DFT results

r2SCAN gives SnVO(PO4) (P-1) a net magnetic moment of 0.2 μB/atom.